Simulation summary

clean anatase TiO2(101) surface, etch step CF3I(g) → CF3 (on 1 O and 1 Ti) + I (on 1 Ti) (CF3I breaking its C-I bond), simulation cell of 1.16 nm² by r2SCAN+rVV10 (remark: charges from the smooth valence density) -> net Bader charge on the Ti atom involved in the reaction at the transition state 2.28 e, net Bader charge on the O atom involved in the reaction at the transition state -1.02 e, net Bader charge on the C atom involved in the reaction at the transition state 2.22 e, net Bader charge on the I atom involved in the reaction at the transition state -0.33 e